amorphous SiO2 surface with an OH density of 4.1 nm⁻², reaction O-[C2H6ClSi]* + Ru(EtCp)2 → O-Ru(EtCp)* + [C2H6ClSi]EtCp (Ru(EtCp)2 = bis(ethylcyclopentadienyl)ruthenium) at a full inhibitor layer of dichlorodimethylsilane (bound by SiMe2Cl2 + H* → SiC2H6Cl* + HCl; 2.8 per nm²), less one molecule per cell,, 1.45 nm² surface unit cell, gas-phase pressure of 10 Pa by transition-state theory on HSE06-D3(BJ)//r2SCAN+rVV10 (remark: not checked against measurements; from a constrained structure, not a true saddle; one patch of a glass that a learned potential made; the slab has a lower form; with estimated vibrations) → log10 of the rate constant from the adsorbed state in s⁻¹ at 250 °C -19.5
amorphous Al2O3 surface with an OH density of 7.2 nm⁻², reaction O-H* + HfCl4 → O-HfCl3* + HCl at a full inhibitor layer of butylphosphonic acid (bound by BuPO3H2 + OH* → PC4H10O3* + H2O; 5.4 per nm²), less one molecule per cell,, 1.11 nm² surface unit cell, gas-phase pressure of 10 Pa by transition-state theory on optB88-vdW//r2SCAN+rVV10 (remark: not checked against measurements; from a constrained structure, not a true saddle; one patch of a glass that a learned potential made; the products lie above the transition state; the reference layer relaxed to a lower form; the slab has a lower form; the top may be a constrained point on the way into the layer; with estimated vibrations) → log10 of the rate constant from the adsorbed state in s⁻¹ at 250 °C 7.0
clean Mo(110), reaction [C5H7O2]* + MoCp2H2 → H* + [C5H7O2]MoH(C5H5)2* (MoCp2H2 = bis(cyclopentadienyl)dihydridomolybdenum) at a full inhibitor layer of acetylacetone (enol) (bound by Hacac → C5H7O2* + ½ H2; 3.3 per nm²), 1.54 nm² surface unit cell, gas-phase pressure of 10 Pa by transition-state theory on rev-vdW-DF2//r2SCAN+rVV10 (remark: not checked against measurements; from a constrained structure, not a true saddle; its electronic state is in doubt; with estimated vibrations) → log10 of the rate constant from the adsorbed state in s⁻¹ at 250 °C -50.1
amorphous HfO2 with 6.7 OH per nm², reaction MoCl5 → MoCl4* + Cl* at a full inhibitor layer of butanethiol (bound by BuSH + OH* → C4H9S* + H2O; 3.3 per nm²), 1.19 nm² cell, gas at 10 Pa by transition-state theory on HSE06-D3(BJ)//r2SCAN+rVV10 (remark: not checked against measurements; from a constrained structure, not a true saddle; one patch of a glass that a learned potential made; with estimated vibrations) → log10 of the rate constant from the adsorbed state in s⁻¹ at 400 °C 3.2
amorphous Si3N4 with surface densities of 4.3 NH2 and 4.3 NH per nm², reaction [C3H4F3S]* + MoO2Cl2 → Cl* + [C3H4F3S]MoO2Cl at a full inhibitor layer of CF3C2H4SH (bound by CF3C2H4SH + NH2* → C3H4SF3* + NH3; 3.4 per nm²), less one molecule per cell,, 1.16 nm² surface unit cell, gas-phase pressure of 10 Pa by transition-state theory on rev-vdW-DF2//r2SCAN+rVV10 (remark: not checked against measurements; a higher saddle may lie on the way; a lower path may exist; an unconfirmed saddle; its edge-sharing tetrahedra may be unusually reactive; one patch of a glass that a learned potential made; the reference layer relaxed to a lower form; the slab has a lower form; with estimated vibrations) → log10 of the rate constant from the adsorbed state in s⁻¹ at 400 °C 1.3
amorphous Ta2O5 surface with an OH density of 4.7 nm⁻², reaction [C6H5N]H* + Ru(EtCp)2 → [C6H5N]Ru(EtCp)* + EtCpH (Ru(EtCp)2 = bis(ethylcyclopentadienyl)ruthenium) at a full inhibitor layer of aniline (bound by aniline + OH* → C6H6N* + H2O; 3.9 per nm²), less one molecule per cell,, 1.27 nm² surface unit cell, gas-phase pressure of 10 Pa by transition-state theory on rev-vdW-DF2//r2SCAN+rVV10 (remark: not checked against measurements; crowded by its periodic images; one patch of a glass that a learned potential made; the slab has a lower form; with estimated vibrations) → log10 of the rate constant from the adsorbed state in s⁻¹ at 250 °C -14.1
clean W(110), reaction [C2H5O]* + Hf(MeCp)2Me(OMe) → Me* + [C2H5O]Hf(MeCp)2(OMe) (Hf(MeCp)2Me(OMe) = methoxo(methyl)bis(methylcyclopentadienyl)hafnium) at a full inhibitor layer of ethanol (bound by EtOH → C2H5O* + ½ H2; 6.7 per nm²), 1.48 nm² surface unit cell, gas-phase pressure of 10 Pa by transition-state theory on optB88-vdW//r2SCAN+rVV10 (remark: not checked against measurements; a higher saddle may lie on the way; an inhibitor lifts off the surface, over an unknown barrier; from a constrained structure, not a true saddle; includes a rearrangement of the surface; the top may be a constrained point on the way into the layer; with estimated vibrations) → log10 of the rate constant from the adsorbed state in s⁻¹ at 250 °C -17.1
bare WC(0001), ending in W, reaction SiMe3(NMe2) → SiC4H12N* + CH3* (SiMe3(NMe2) = (dimethylamino)trimethylsilane), 0.88 nm² surface unit cell, gas-phase pressure of 10 Pa by transition-state theory on rev-vdW-DF2//r2SCAN+rVV10 (remark: this method missed its lab check on sticking probabilities; a lower, reacted state exists; with estimated vibrations) → log10 of the rate constant from the adsorbed state in s⁻¹ at 250 °C 5.7
bare Pt(111), reaction [C6H15O3Si]* + MoO2Cl2 → Cl* + [C6H15O3Si]MoO2Cl* at a full inhibitor layer of trimethoxy(propyl)silane (bound by Si(nPr)(OMe)3 → SiC6H15O3* + ½ H2; 1.8 per nm²), 1.67 nm² cell, gas at 10 Pa by transition-state theory on optB88-vdW//r2SCAN+rVV10 (remark: not checked against measurements; from a constrained structure, not a true saddle; the top may be a constrained point on the way into the layer; with estimated vibrations) → log10 of the rate constant from the adsorbed state in s⁻¹ at 400 °C 10.5
bare Ru(0001), reaction [C6H17N2Si]* + Ta(NMe2)5 → NMe2* + [C6H17N2Si]Ta(NMe2)4* (Ta(NMe2)5 = pentakis(dimethylamido)tantalum) at a full inhibitor layer of bis(dimethylamino)dimethylsilane (bound by SiMe2(NMe2)2 → SiC6H17N2* + ½ H2; 1.9 per nm²), 1.57 nm² cell, gas at 10 Pa by transition-state theory on rev-vdW-DF2//r2SCAN+rVV10 (remark: not checked against measurements; from a constrained structure, not a true saddle; with estimated vibrations) → log10 of the rate constant from the adsorbed state in s⁻¹ at 250 °C -23.5
amorphous MoO3, OH coverage 4.1 nm⁻² (native MoOx model), reaction Ru(dmbd)(CO)3 → C9H9O3Ru* + H* (by C-H scission; Ru(dmbd)(CO)3 = tricarbonyl(2,3-dimethylbutadiene)ruthenium), 1.46 nm² surface unit cell, gas-phase pressure of 10 Pa by transition-state theory on HSE06-D3(BJ)//r2SCAN+rVV10 (remark: r2SCAN+rVV10 missed its lab check on sticking probabilities; an electron probably moves on adsorption; from a constrained structure, not a true saddle; one patch of a glass that a learned potential made; with estimated vibrations) → log10 of the rate constant from the adsorbed state in s⁻¹ at 250 °C 1.4
bare TiN(100) surface, reaction Ru(EtCp)(dmpd) → Ru(EtCp)* + dmpd* (Ru(EtCp)(dmpd) = (2,4-dimethylpentadienyl)(ethylcyclopentadienyl)ruthenium) at a full inhibitor layer of aniline (bound by aniline → C6H6N* + ½ H2; 4.5 per nm²), 1.78 nm² surface unit cell, gas-phase pressure of 10 Pa by transition-state theory on rev-vdW-DF2//r2SCAN+rVV10 (remark: not checked against measurements; a surface atom is drawn up, over an unknown barrier; from a constrained structure, not a true saddle; its electronic state is in doubt; with estimated vibrations) → log10 of the rate constant from the adsorbed state in s⁻¹ at 250 °C -49.9